Simulation summary

Crystal	Symmetry	System	Method	Remark	Result
initially bare TiN(100), after 5.6 exchanges per nm² of N for O	-	one impact of a neutral 25 eV Ar atom, 0° (normal) incidence, 1.02 Å from O at the surface top and 1.35 Å from Ti 0.2 Å below the top, 0 K, depth below the topmost host atom, negative for positions above it	r²SCAN molecular dynamics	one trajectory, not a mean	net potential-energy increase ΔE_p after 241.5 fs 7.92 eV
α-germanium	-	substitutional cadmium (CdGe), at the measured lattice, charge -1, spin 1/2, about Cs symmetry, nucleus: Ge with 4 Ge at 2.45 Å, 3.93 Å from the atom with the most spin, mean of 2 alike	HSE06 hybrid DFT	probably depends on the cell's size; sensitive to the k-mesh; the isotropic part lacks core polarization	isotropic ⁷³Ge hyperfine constant -4.15 MHz; anisotropic ⁷³Ge hyperfine coupling constant b (A∥ = a + 2b) -2.23 MHz
adsorbate-free Al (111) facet	-	surface Al atom (bonded to 6 Al, and to 2 O of the adsorbate; 0.4 Å above the adsorbate-free surface's top heavy atom) beside reacted H2O2 (split into H2O (on Al) and O (on Al)), θ = 0.91 nm⁻²	r²SCAN on r²SCAN+rVV10 geometries	other products may be lower	Bader effective charge of aluminum in the ground state 1.07 e; final-state partial charge on Al from Bader analysis, including the charge of the core hole 0.12 e
regular Ge-Ge bond decorated with 2 H near the Ge(001)/GeO2 interface	-	depth in Ge = 1.1 Å, relative to interface 1	TASK	one site in one model; a metastable level in HSE06; the passivant doesn't stay bonded at the defect; its depth differs with its charge; the same calculation in HSE06 missed its lab check	+2/+1 CTL with respect to the VBM of Ge 0.25 eV
hydroxylated α-cristobalite SiO2(101) with 4.9 single silanols per nm²	-	reaction O-Sb(OEt)2* + H2S → O-Sb(OEt)(SH)* + EtOH (co-reactant's ligand exchange; following O-H* + Sb(OEt)3 → O-Sb(OEt)2* + EtOH; the grafted Sb is bonded to one O of the surface), 1.63 nm² simulation cell	transition-state theory on RPBE//r²SCAN+rVV10	r2SCAN+rVV10 missed its lab check on barriers	log10 of the gas-surface reaction rate in s⁻¹ per free site at a reactant gas pressure of 1 Torr and 100 °C -5.7; log10 of the gas-surface reaction rate in s⁻¹ per free site at a reactant gas pressure of 1 Torr and 200 °C -4.2; log10 of the gas-surface reaction rate in s⁻¹ per free site at a reactant gas pressure of 1 Torr and 300 °C -3.2; log10 of the gas-surface reaction rate in s⁻¹ per free site at a reactant gas pressure of 1 Torr and 400 °C -2.5
a free-standing (100) film of 6 cation layers cut from polar orthorhombic (Pca21) HfO2	-	polar axis c, 1×2 cell, bare, doped with 2 In for Hf and 1 O vacancy per 51 Å² cell, dopants in the outermost cation layer	LDA on r²SCAN+rVV10 geometries	the same calculation in r2SCAN+rVV10 missed its lab check; the doped film is only metastable; the doped film is only metastable with the dopants in the middle; includes a rearrangement of a face with the dopants in the middle	In segregation energy relative to the film centre, negative when favourable -0.795 eV per In
Ce-doped Zn2SnO4 (P4122), 6.25% Ce_Zn, 1.5×10²¹ cm⁻³	-	neutral dopant in a periodic supercell, site coordinated by 4 O, undoped r2SCAN lattice parameters, site symmetry 2, without SOC	HSE06 on r²SCAN geometries	not checked against measurements	ΔE_VBM (doped − undoped, lowest sublevel, minority spin) -0.171 eV; minority-spin spectral weight carried by the lowest level arising from the splitting of the valence band maximum (VBM) 21 %; ΔE on doping, 2nd-lowest split VBM level (minority spin) -0.096 eV; 2nd-lowest E_v sublevel spectral weight (minority spin) 17 %; doping-induced shift of the third-lowest split valence-band-edge level in the minority-spin channel -0.010 eV; spectral weight fraction of the third-lowest component of the split valence band edge, minority spin 50 %
HCl* → Cl* + H* on mixed Al/Rh-terminated RhAl(110), O-precovered at 8.9 per nm²	-	periodic surface cell of 1.01 square nanometres	r²SCAN+rVV10//rev-vdW-DF2	the same calculation in rev-vdW-DF2 missed its lab check on clean surfaces' barriers; the surface itself rearranges; the saddle has no imaginary mode on a rigid slab; may include a further rebuilding of the surface; the top lies below the separated reactants or products	reverse E_a relative to isolated adsorbed products 1.51 eV
HZO (HfZrO4)	Pc, no. 7	aluminum–silicon defect pair (AlZr–SiHf), polar orthorhombic phase, Hf and Zr in alternate (001) planes, charge 0, spin 1/2, about C1 symmetry, nucleus: Zr with 7 O at 2.03 to 2.33 Å, 3.58 Å from the atom with the most spin	HSE06 hybrid DFT	a lower, rearranged state exists; the isotropic part is numerically unsure by about 3 MHz; the isotropic part lacks core polarization	a_iso(⁹¹Zr) 2.82 MHz
zirconium carbide (ZrC)	Fm-3m, no. 225	solute Ir atoms, chemical potentials bounded by the elemental phases or spontaneous vacancy formation, competing compounds not considered	r2SCAN meta-GGA	this method missed its lab check	equilibrium activation energy Q for diffusion via C vacancies in the Zr-rich limit, measured from its lowest-energy site 2.50 eV; equilibrium E_a for C-vacancy-assisted diffusion from the ground-state site, C-rich 5.93 eV
an intermediate of the gas-phase silylation Ir(Me-amd)(CO)2 + Si2H6 → Ir(SiH3)(CO)2 + SiH3N(C(CH3)(NCH3))(CH3)	-	singlet, whose only reacting bonds are the old Ir-N and the new Ir-Si; Me-amd: N,N'-dimethylacetamidinate	ωB97X-D3(BJ)	-	entropy relative to the separated reactants at 298 K and 1 bar -167.7 J/(mol K); Ir–Si bond length (additional bond between the reactants) 2.39 Å; Mayer bond order of the additional Ir–Si bond between the two reactants 0.79; q_Hirshfeld (first reactant fragment) 0.22 e
SrTiO3 glass	-	reaction Sr-O + H2 → Sr-H + H-O of one molecule with one Sr-O bond, for one 2.55 Å bond chosen for a low-energy transition state, attacked Sr bonded to 8 O, leaving O bonded to 2 Ti and 2 Sr at 99°, 118° and 155° to that bond	r²SCAN+rVV10	a learned potential made the glass	theoretical zone-center band gap of the bare supercell before adding the molecule 3.64 eV; theoretical Γ–Γ gap of the periodic cell at the reactant-complex geometry 3.62 eV